{"formula": "InGaZnO₄ (amorphous, low density, 5.53 g/cm³)", "case": "In atom (neighbours O at 2.10, 2.11, 2.12, 2.14 and 2.35 Å; nearest metal Zn at 2.99 Å; 4.77 Å from the defect) at an O vacancy (charge +1; the missing O was bonded to 2 In and 1 Ga; nearest metals Ga at 1.8 Å, In at 2.4 Å, In at 3.0 Å, Zn at 3.1 Å and In at 3.4 Å)", "xc": "LAK on r2SCAN geometries", "remark": "a learned potential made the glass; it may ionize in a larger cell; this form is never the stable one in HSE06", "l = 0 component of the spin population in the atom's PAW augmentation sphere [electrons]": 0.004, "α minus β p-electron population in the atom's PAW sphere [electrons]": 0.002, "d-orbital spin population in the atom's PAW sphere [electrons]": 0.000}